Calculated properties

HSE06 gives CaLa$_{2}$CrO$_{6}$ (space group R$\bar{3}$) a largest atomic spin magnetic moment of 1.973 μ_B. HISS predicts that a neutral palladium-site vacancy (site 4 of 5) in CrPd$_{14}$Te (space group P4/mmm) (simulation box of 32 atoms) has a largest atomic spin magnetic moment of 3.751 μ_B.